DFT results

rev-vdW-DF2 predicts that the elementary step SiI3CH3* + * → SiI2CH3* + I* on tetragonal WSi2(112) with Si termination (remark: this method missed its lab check) has an activation barrier from the adsorbed reactant of 0.28 eV and an energy of the transition state relative to the gas-phase reactant of -0.50 eV.
optB88-vdW//rev-vdW-DF2 gives *RhCl(PF3) → *Rh(PF3) + *Cl over Rh(211) (remark: the same calculation in rev-vdW-DF2 missed its lab check) an activation barrier from the adsorbed reactant of 0.01 eV.
optB88-vdW//rev-vdW-DF2 gives CHOH(ads) → CH(ads) + OH(ads) on Ir(211) (remark: the same calculation in rev-vdW-DF2 missed its lab check) an activation barrier from the adsorbed reactant of 0.87 eV.
optB88-vdW//rev-vdW-DF2 gives cleavage of iodine from surface-bound AlCl₃I, with AlCl₃ and I both staying adsorbed, on Al₃Ta(110) terminated by aluminum (remark: the same calculation in rev-vdW-DF2 missed its lab check) an activation barrier from the adsorbed reactant of 0.59 eV.
optB88-vdW//rev-vdW-DF2 predicts that *CCHCHCHCCHC → *CCHCCHCHCC + *H over Ru(10-11) (remark: the same calculation in rev-vdW-DF2 missed its lab check) has an activation barrier from the adsorbed reactant of 0.95 eV.
RPBE//rev-vdW-DF2 gives BC* dissociation into B* and C* on the Al-terminated Al3Ti(110) surface (remark: the saddle has no imaginary mode on a rigid slab; the surface itself rearranges) an activation barrier from the adsorbed reactant of 2.12 eV.
optB88-vdW//rev-vdW-DF2 predicts that the elementary step SiCl2N(C(CH3)(NCH3))(CH3)* → SiCl2* + Me-amd* on the silicon-terminated (111) surface of NiSi2 (Me-amd: N,N'-dimethylacetamidinate) (remark: the same calculation in rev-vdW-DF2 missed its lab check) has an activation barrier from the adsorbed reactant of 0.81 eV.
RPBE//rev-vdW-DF2 predicts that the reaction Ta((CH3)3CNH)(NH3)* → Ta((CH3)3CNH2)(NH2)* on N-terminated ε-TaN(10-11) has an activation barrier from the adsorbed reactant of 0.66 eV.
rev-vdW-DF2 predicts that AlH2(N(CH3)2)(ads) → AlH(N(CH3)2)(ads) + H(ads) on W(110) (remark: this method missed its lab check) has an activation barrier from the adsorbed reactant of 0.04 eV and an energy of the transition state relative to the gas-phase reactant of -3.40 eV.
optB88-vdW//rev-vdW-DF2 gives Mo(CO)3(ads) → Mo(CO)2(ads) + CO(ads) on Mo(321) (remark: the same calculation in rev-vdW-DF2 missed its lab check) an activation barrier from the adsorbed reactant of 0.40 eV.
rev-vdW-DF2 predicts that the reaction Ti(CH3CH(CH3)O)4* → Ti(CH3CH(CH3)O)3(CH3C(CH3)O)* + H* on N/Ti-terminated TiN(100) (remark: this method missed its lab check; the barrier may be too low, as DFT didn't follow the whole path) has an activation barrier from the adsorbed reactant of 1.79 eV and an energy of the transition state relative to the gas-phase reactant of -2.12 eV.
r2SCAN+rVV10//rev-vdW-DF2 predicts that the reaction Si2Cl6* → SiCl2SiCl3* + Cl* on Si-terminated hexagonal MoSi2(10-11) (remark: the same calculation in rev-vdW-DF2 missed its lab check) has an activation barrier from the adsorbed reactant of 0.74 eV and an energy of the transition state relative to the gas-phase reactant of 0.18 eV.